η-AuSn4 (Ccce), (001) surface, 13.0 Å film / MACE-MPA-0 (machine-learned potential) / surface energy 0.4 J/m2
Hf$_4$CN (Cmmm), (010) surface plane, 15.2 Å thick / r2SCAN+rVV10 (remark: doubtful: it includes the strain energy of another functional's geometry) / surface energy 2.6 J/m2
LaB$_6$ (Pm-3m), (110) surface plane, 8.8 Å thick / DFT-PBEsol / surface energy 3.0 J/m2
ScLaGe (I4/mmm), (100) surface plane, 4.3 Å thick / DFT-PBEsol / surface energy 1.1 J/m2
zincblende HfC (F-43m), (110) surface plane, 7.1 Å thick / DFT-PBEsol / surface energy 2.1 J/m2; vs observed: HfC (phase not stated): mean surface energy 2.13 J/m² (1723 K, multiphase equilibrium)
δ′-NbN, (10-10) surface plane, 5.1 Å thick / DFT-r2SCAN (remark: doubtful: it includes the strain energy of another functional's geometry) / surface energy 2.4 J/m2
cubic GeTe (Fm-3m), (100) surface plane, 6.0 Å thick / PBE+rVV10L (remark: doubtful: it includes the strain energy of another functional's geometry) / surface energy 0.3 J/m2
Ta6Mo (C2/m), (001) surface, 7.2 Å film / DFT-r2SCAN (remark: doubtful: it includes the strain energy of another functional's geometry) / surface energy 3.0 J/m2
HfZrN2 (I41/amd), (001) surface, 6.8 Å film / DFT-PBEsol (remark: doubtful: it includes the strain energy of another functional's geometry) / surface energy 1.7 J/m2
Zn$_2$CaSb$_2$ (P-3m1), (11-20) surface plane, 6.6 Å thick / DFT-PBE (remark: doubtful: it includes the strain energy of another functional's geometry) / surface energy 0.4 J/m2
CuNi$_2$Co$_2$ (Immm), (001) surface plane, 6.2 Å thick / MACE-MPA-0 (machine-learned potential) / surface energy 2.7 J/m2
Al$_2$CS (R3m), (11-20) surface plane, 8.7 Å thick / DFT-PBE / surface energy 1.2 J/m2
PdSi (P213), (001) surface, 7.3 Å film / DFT-PBE / surface energy 0.6 J/m2
MoHfP (P-62m), (10-10) surface plane, 12.0 Å thick / DFT-PBEsol (remark: doubtful: it includes the strain energy of another functional's geometry) / surface energy 2.6 J/m2
Cu3Au-type Ni$_3$Pt, (111) surface plane, 4.2 Å thick / DFT (LDA) (remark: doubtful: it includes the strain energy of another functional's geometry) / surface energy 2.3 J/m2
BaClBr (P4/nmm), (100) surface, 4.9 Å film / DFT-PBEsol (remark: doubtful: it includes the strain energy of another functional's geometry) / surface energy 0.2 J/m2
Rb$_2$SiBrI$_5$ (I4mm), (100) surface plane, 15.8 Å thick / DFT-PBE (remark: doubtful: it includes the strain energy of another functional's geometry) / surface energy 0.1 J/m2
AlFeCo$_2$ (Fm-3m), (110) surface plane, 6.0 Å thick / DFT-PBE (remark: doubtful: it includes the strain energy of another functional's geometry) / surface energy 2.3 J/m2
ordered Si$_{1.5}$Sn$_{0.5}$C (P3m1), (11-20) surface plane, 5.3 Å thick / DFT-PBE / surface energy 0.7 J/m2
NbC (F-43m), (110) surface plane, 3.4 Å thick / SevenNet-l3i5 (machine-learned potential) / surface energy 1.8 J/m2; vs observed: NbC (Fm-3m): mean surface energy 2.35 J/m²
CuAu$_2$ (P-3m1), (0001) surface plane, 13.4 Å thick / EAM (force field) / surface energy 1.2 J/m2
AuCuSn2 (Imm2), (010) surface, 15.8 Å film / MACE-MPA-0 (machine-learned potential) / surface energy 0.8 J/m2
B3 MgSe, (110) surface plane, 6.3 Å thick / rSCAN / surface energy 0.6 J/m2
FeSb$_2$ (Pnnm), (010) surface plane, 9.6 Å thick / PET-OMat-S (machine-learned potential) / surface energy 0.9 J/m2